Q: What does DFT-r2SCAN give for a Zn atom (bonded to 4 O; 3.89 Å from the defect) at an O vacancy holding one H (charge -1; as H on metal; the missing O was bonded to 4 Zn; nearest metals Zn at 1.7 Å, Zn at 1.8 Å, Zn at 2.3 Å, Zn at 3.2 Å and Zn at 3.4 Å) in amorphous indium zinc oxide with an atomic In:Zn ratio of 1:2 (remark: such values missed their lab check; a learned potential made the glass; it may ionize in a larger cell; metals trap two of the electrons, and in HSE06 such forms are almost never as stable as charge +1; includes a lasting rearrangement of the glass)?
A: The quadrupole coupling C_Q of ⁶⁷Zn is 10.8 MHz and the field-gradient asymmetry η is 0.20.

Q: What does DFT-r2SCAN give for a Zn atom (neighbours O at 1.94, 1.98 and 2.03 Å; H at 1.68 Å; nearest metal Zn at 2.90 Å; 1.68 Å from the defect) at an O vacancy holding two H (charge 0; as two H on metals; the missing O was bonded to 4 Zn; nearest metals Zn at 2.0 Å, Zn at 2.1 Å, Zn at 2.4 Å, Zn at 2.8 Å and Zn at 2.9 Å) in amorphous gallium zinc oxide with an atomic Ga:Zn ratio of 1:5 (remark: such values missed their lab check; a learned potential made the glass; includes a lasting rearrangement of the glass)?
A: The quadrupole coupling C_Q of ⁶⁷Zn is -16.3 MHz and the field-gradient asymmetry η is 0.35.

Task: estimate the LAK on r²SCAN geometries result for a Zn atom (bonded to 4 O at 1.90 to 2.11 Å) in amorphous indium zinc oxide with an atomic In:Zn ratio of 1:5 (defect-free, quenched sample 5) (remark: such values missed their lab check; a learned potential made the glass).
Answer: quadrupole coupling C_Q of ⁶⁷Zn 20.9 MHz

Task: estimate the LAK on r²SCAN geometries result for a Zn atom (bonded to 4 O; 3.82 Å from the defect) at an O vacancy with one H 2.3 Å away (charge -1; as H on metal; the missing O was bonded to 2 Ga and 1 Zn; the metals nearest to the vacant site are Zn at 1.2 Å, Ga at 1.7 Å, Ga at 2.5 Å, Ga at 3.0 Å and Ga at 3.1 Å) in amorphous gallium zinc oxide with an atomic Ga:Zn ratio of 2:1 (remark: such values missed their lab check; a learned potential made the glass; metals trap two of the electrons).
Answer: quadrupole coupling C_Q of ⁶⁷Zn 17.5 MHz

Q: What does r²SCAN with semicore states give for a Zn atom (bonded to 5 O at 1.99 to 2.16 Å) in amorphous gallium zinc oxide with an atomic Ga:Zn ratio of 1:1 (defect-free, quenched sample 7) (remark: such values missed their lab check; a learned potential made the glass)?
A: The quadrupole coupling C_Q of ⁶⁷Zn is -7.6 MHz.

Q: What does LAK on r²SCAN geometries give for a Zn atom (bonded to 4 O at 1.95 to 2.02 Å) in amorphous indium gallium zinc oxide with an atomic ratio of In:Ga:Zn = 2:1:3 (defect-free, quenched sample 5) (remark: such values missed their lab check; a learned potential made the glass)?
A: The quadrupole coupling C_Q of ⁶⁷Zn is 19.9 MHz.

Task: estimate the HSE06 on r²SCAN geometries result for a Zn atom (bonded to 4 O; 2.30 Å from the defect) at interstitial H (charge +1; as a hydroxyl; nearest metals Zn at 2.3 Å, Zn at 2.5 Å, Ga at 2.7 Å, Ga at 3.0 Å and In at 3.0 Å) in amorphous InGaZnO4 quenched at 270 K/ps (remark: such values missed their lab check; a learned potential made the glass).
Answer: quadrupole coupling C_Q of ⁶⁷Zn 26.9 MHz